Simulation summary

gas-phase oxidative-addition pathway from Pt(CH3)2(CO) + Cl2 to Pt(CH3)2Cl2(CO) by ωB97X-D3(BJ) → Hirshfeld charge of Pt in the first reactant 0.26 e, length of the Cl-Cl bond of the second reactant that undergoes reaction 1.98 Å, MBO of the reacting Cl–Cl bond in reactant 2 1.10, partial atomic charge (Hirshfeld) on the reacting chlorine of the second reactant 0 e